formula & system & functional & remark & result \\
\hline
alpha-cristobalite SiO$_{2}$ (101) surface carrying 4.9 × 10¹⁴ single silanols/cm² & band of the symmetric C-H stretch of CH3 bonded to Si (3 modes per cell) at the reacting site before the step O-SiMe3* + ZrCp(NMe2)3 → O-Zr(C5H5)(NMe2)2* + SiMe3(NMe2) (earlier: SiMe3(NMe2) binds at O-H and loses NMe2 as HNMe2), 1.6 nm² cell & rev-vdW-DF2 & not checked against measurements & infrared intensity I$_{⊥}$ (per cell, field perpendicular to the surface plane) 2.5 km/mol \\
otherwise H-covered Si(110) & band of the As-H stretch of AsH2 bonded to Ge (one mode per cell) at the reacting site after the step AsH3(g) → AsH2* + H* (at two bonded surface atoms (bare Ge and bare Ge)), 1.3 nm² cell & DFT (PBEsol) & not checked against measurements; the product may have lower forms & infrared intensity I$_{⊥}$ (per cell, field perpendicular to the surface plane) 0.1 km/mol \\
amorphous InGaZnO4 with 6.9 OH per nm² & band of the Zr-Cl stretch of Cl bonded to Zr (one mode per cell) at the reacting site before the step O-ZrCl3* + H2O → O-ZrCl2(OH)* + HCl (earlier: ZrCl4 binds at O-H and loses Cl as HCl), 1.2 nm² cell & DFT (PBEsol) & not checked against measurements; one small patch, and a learned potential made the glass; other bonds also changed, which the equation doesn't show; rough, from few k-points & infrared intensity per cell, sum of the two in-plane polarizations 29 km/mol \\
aminated m-HfO$_{2}$(001) carrying 3.8 μ2-NH$_{2}$ and 3.8 μ2-OH per nm² & band of the wag of NH2 bonded to two Hf (mixed with the twist of NH2 bonded to two Hf; one mode per cell) at the reacting site before the step N-H* + SiMe3(NMe2) → N-SiMe3* + HNMe2, 1.1 nm² cell & r2SCAN+rVV10 & not checked against measurements & infrared intensity I$_{⊥}$ (per cell, field perpendicular to the surface plane) 1.1 km/mol \\
bare (101) facet of anatase-phase TiO$_{2}$ & band of the Mo-O stretch of O bonded to Mo (one mode per cell) at the reacting site after the step MoO2Cl* → MoO2* + Cl* (earlier: MoO2Cl2 dissociates at its bond to Cl), 1.2 nm² cell & r2SCAN+rVV10 & not checked against measurements; the product may have lower forms & infrared intensity I$_{⊥}$ (per cell, field perpendicular to the surface plane) 75 km/mol \\
hydroxylated h-La$_{2}$O$_{3}$(0001) slab carrying 10.0 OH groups per nm² & band of the O-H stretch of weakly hydrogen-bonded OH bonded to three La (the higher in wavenumber of 2 such; 2 modes per cell) at the reacting site after the step O-H* + HfCl4 → O-HfCl3* + HCl, 1.2 nm² cell & DFT (PBEsol) & not checked against measurements; one of several forms of this termination; the product may have lower forms & infrared intensity I$_{⊥}$ (per cell, field perpendicular to the surface plane) 54 km/mol \\
bare Rh(111) & band of the symmetric Rh-Si stretch of Si bonded to three Rh (one mode per cell) at the reacting site after the step SiH3* → SiH2* + H* (earlier: SiH4 dissociates at its bond to H), 1.0 nm² cell & rev-vdW-DF2 & not checked against measurements; two H had left the Si atom beforehand, which the equation doesn't show; the product may have lower forms & infrared intensity I$_{⊥}$ (per cell, field perpendicular to the surface plane) 0.0 km/mol \\
Mo(110)-(2×1)-O with O in threefold hollows at half-monolayer coverage & band of the umbrella of CH3 bonded to Si (3 modes per cell) at the reacting site after the step SiMe3(NMe2) → SiMe3* + NMe2*, 1.1 nm² cell & rev-vdW-DF2 & not checked against measurements; the product may have lower forms & infrared intensity I$_{⊥}$ (per cell, field perpendicular to the surface plane) 11 km/mol \\
adsorbate-free β-Si$_{3}$N$_{4}$(0001) surface & band of the rock of CH3 bonded to N (mixed with the antisymmetric N-C stretch of CH3 bonded to N; the 3rd highest in wavenumber of 3 such; one mode per cell) at the reacting site after the step SiMe3(NMe2) → SiMe3* + NMe2*, 1.5 nm² cell & DFT (PBEsol) & not checked against measurements; the product may have lower forms; rough, from few k-points & infrared intensity per cell, sum of the two in-plane polarizations 2.9 km/mol \\
bare Ir(111) & band of the symmetric C-H stretch of CH2 bonded to C and Ir (mixed with the antisymmetric C-H stretch of CH3 bonded to C; one mode per cell) at the reacting site before the step ZnEt* → Zn* + Et* (earlier: ZnEt2 dissociates at its bond to Et), 1.0 nm² cell & DFT (PBEsol) & not checked against measurements & infrared intensity I$_{⊥}$ (per cell, field perpendicular to the surface plane) 1.4 km/mol \\
hydroxylated α-Al2O3(0001), with 15.3 bridging OH per nm² & band of the antisymmetric C-H stretch of CH3 bonded to Al (4 modes per cell) at the reacting site after the step O-SiMe3* + AlMe3 → O-AlMe2* + SiMe4 (earlier: SiMe3(NMe2) binds at O-H and loses NMe2 as HNMe2), 1.4 nm² cell & rev-vdW-DF2 & not checked against measurements; the product may have lower forms & infrared intensity I$_{⊥}$ (per cell, field perpendicular to the surface plane) 30 km/mol \\
bare Cu(111) & band of the rock of CH3 bonded to N (the 2nd highest in wavenumber of 3 such; one mode per cell) at the reacting site after the step SiMe3(NMe2) → SiMe3* + NMe2*, 0.9 nm² cell & r2SCAN+rVV10 & not checked against measurements; the product may have lower forms & infrared intensity I$_{⊥}$ (per cell, field perpendicular to the surface plane) 0.0 km/mol \\
clean Ge(001)-2×1 & band of the rock of SiH2 bonded to C and Ge (mixed with the rock of CH3 bonded to Si; one mode per cell) at the reacting site after the step SiH3CH3(g) → SiH2CH3* + H* (at the two atoms of one dimer (bare Ge and bare Ge)), 2.6 nm² cell & DFT (PBEsol) & not checked against measurements; the product may have lower forms & infrared intensity I$_{⊥}$ (per cell, field perpendicular to the surface plane) 0.5 km/mol \\
adsorbate-free Ru(0001) & band of the rock of CH3 bonded to N (mixed with the Ta-N stretch of N bonded to two C, Ru and Ta; the 4th highest in wavenumber of 4 such; one mode per cell) at the reacting site after the step Ta(NMe2)5 → Ta(NMe2)4* + NMe2*, 1.0 nm² cell & r2SCAN+rVV10 & not checked against measurements; the product may have lower forms & infrared intensity I$_{⊥}$ (per cell, field perpendicular to the surface plane) 0.4 km/mol \\